Simulation summary

crystal	case	method	remark	H passivation (binding) energy vs. interstitial H at 1.8 Å depth in amorphous Si3N4, EF − EV = 0 in GaN, positive if bound [eV]	H passivation (binding) energy vs. interstitial H at 1.8 Å depth in amorphous Si3N4, EF − EV = Eg/2 in GaN, positive if bound [eV]
Si dangling bond with three N back-bonds plus an added H atom near the interface between Si3N4 and the polar faces of GaN	1.0 Å into amorphous Si3N4 from interface 2 (N face, (000-1), of GaN)	HSE06	one site in one model; a lower structure may be missing; a form with H as a separate proton is probably lower; not checked against measurements	-4.92	-1.71